Computed values

N_O-Y_La in hexagonal La2O3 was studied in hybrid DFT (HSE06), where its Eb (isolated defects minus complex) for EF at midgap equals 0.00 eV and its Eb (isolated defects minus complex) for neutral pair from neutral constituents equals 0.05 eV. Within hybrid DFT (HSE06), Mg on Si's site next to N on O's site in α-quartz SiO2 [P3221] (remark: Mg_Si–N_O(-3) may not be converged; Mg_Si–N_O can rearrange into a lower defect) is found to have an Eb (isolated defects minus complex) for Mg_Si^{2-} + N_O^{-} -> (Mg_Si–N_O)^{3-} of -2.06 eV. Within hybrid DFT (HSE06), Al_Zn-V_Ga in InGaZnO4 [P2/m] (ordered mixed crystal) (remark: Al_Zn–v_Ga can rearrange into a lower defect; the host may rearrange around v_Ga(0); v_Ga can rearrange into a lower defect) is found to have an Eb (isolated defects minus complex) for neutral pair from neutral constituents of 2.10 eV. W_Hf-V_O in HfZrO4 [Pc] (ordered mixed crystal) was studied in DFT (r2SCAN) (remark: some electrons of W_Hf–v_O(-4) may be the host's own; some electrons of W_Hf(-3) may be the host's own), where its Eb (isolated defects minus complex) for W_Hf^{3-} + V_O^{-} -> (W_Hf–V_O)^{4-} equals 1.48 eV. F_O-Lu_Hf in monoclinic HfO2 was studied in hybrid DFT (HSE06), where its Eb (isolated defects minus complex) for Fermi level at the host's own trapped hole's level equals 0.11 eV, its Eb (isolated defects minus complex) for EF at midgap equals 0.50 eV, its Eb (isolated defects minus complex) for EF at the CBM equals 0.34 eV and its Eb (isolated defects minus complex) for neutral pair from neutral constituents equals 5.54 eV. C on N's site next to Sn on Ga's site in wurtzite GaN [P63mc] was studied in hybrid DFT (HSE06) (remark: the host may rearrange around C_N(+3)), where its Eb (isolated defects minus complex) for EF at the VBM equals -0.09 eV. Within DFT (r2SCAN), Sc_Si-V_Si in 4H-SiC (remark: Sc_Si–v_Si(-4) may not be converged; Sc_Si–v_Si can rearrange into a lower defect; v_Si can rearrange into a lower defect) is found to have an Eb (isolated defects minus complex) for Sc_Si^{-} + V_Si^{3-} -> (Sc_Si–V_Si)^{4-} of -0.95 eV. Within PBE0, Mg_Zr-V_O in monoclinic ZrO2 [P21/c] is found to have an Eb (isolated defects minus complex) for Mg_Zr^{2-} + V_O^{2+} -> (Mg_Zr–V_O)^{0} of 1.55 eV, an Eb (isolated defects minus complex) for Mg_Zr^{2-} + V_O^{+} -> (Mg_Zr–V_O)^{-} of 0.88 eV and an Eb (isolated defects minus complex) for Mg_Zr^{2-} + V_O^{0} -> (Mg_Zr–V_O)^{2-} of 0.03 eV.